Formula & System & Method & Remark & Result \\
\hline
gas-phase ion-pair formation e⁻ + Ti(OtBu)3 → Ti(OtBu)2⁺ + OtBu⁻ + e⁻ & - & ωB97M-V//ωB97X-D3(BJ) & not checked against measurements & thermodynamic threshold energy at 0 K 9.03 eV \\
layer-ordered wurtzite AlN with dopants filling adjoining basal planes in succession (Mg on 12.5% and Hf on 12.5% of all cation sites) & stress-free, Al36Mg6Hf6N48 cell, single domain & DFT (PBEsol) & the same calculation in r2SCAN+rVV10 missed its lab check & piezoelectric modulus d33 6.8 pm/V; piezoelectric modulus d31 -2.9 pm/V; piezoelectric modulus d15 -5.9 pm/V; film piezoelectric modulus d33,f under substrate clamping, along c 4.67 pm/V \\
reaction Ru(EtCp)(dmpd)* → Ru(cyclo[C(CHCH3)CHCHCHCH])(dmpd)* + H* on Ru(0001) & dmpd: 2,4-dimethylpentadienyl & RPBE//rev-vdW-DF2 & - & transition-state energy relative to the gas-phase reactant 1.18 eV \\
surface reaction SiCl2OC(CH3)(CHC(CH3)(O))(ads) → acac(ads) + SiCl2(ads) on PtSi(011) with Si termination (lattice parameters b < a < c) & acac: acetylacetonate & optB88-vdW//rev-vdW-DF2 & the same calculation in rev-vdW-DF2 missed its lab check; the barrier may be far too high, as the path may not begin at the reactant's lowest pose & activation energy from the adsorbed reactant 1.57 eV \\
H-covered Si(001)-2×1 with unrebonded SB steps & reaction SiH3(g) + H* → SiH4(g) (abstraction by a radical) at a surface Si atom at a step's edge, 4.73 nm² cell & HSE06-D3(BJ)//r²SCAN+rVV10 & not checked against measurements; the surface has already gained unpaired spins & binding energy before reaction (negative if bound) -0.53 eV \\
amorphous In-Ga-Zn oxide (In:Ga:Zn = 1:1:4) & In atom (with a share of the trapped electrons; neighbours O at 2.14, 2.17, 2.22 and 2.24 Å; nearest metal In at 2.90 Å; 4.18 Å from the defect) at interstitial H (charge -1; as a hydroxyl; nearest metals Zn at 2.2 Å, Zn at 2.7 Å, In at 2.7 Å, Zn at 2.7 Å and Zn at 2.8 Å) & LAK ΔSCF on r²SCAN geometries & not checked against measurements; a learned potential made the glass; it may ionize in a larger cell; metals trap two of the electrons, and in HSE06 such forms are almost never as stable as charge +1; without the cell's charged background, about 0.2 eV higher per unit of positive charge & E_B(In 3d) − ⟨E_B(In 3d, defect-free film)⟩ -0.70 eV \\
Zn-Ti co-doped wurtzite Al0.67Sc0.33N with 2.08% Zn and 2.08% Ti on the cation sites & stress-free, one quasi-random Al30Sc16TiZnN48 cell, single domain & r2SCAN meta-GGA & not checked against measurements & e33 2.53 C/m2; e31 -0.69 C/m2; e15 -0.22 C/m2; effective thin-film piezoelectric coefficient e31,f -2.31 C/m2 \\
gaseous ZrMe(OMe) & name: methoxo(methyl)zirconium & r²SCAN-D4//ωB97X-D3(BJ) & the singlet is spin-contaminated, so the true gap may differ much; a ground state's spin is unsure & relative electronic energy of the singlet (triplet = 0) 0.05 eV \\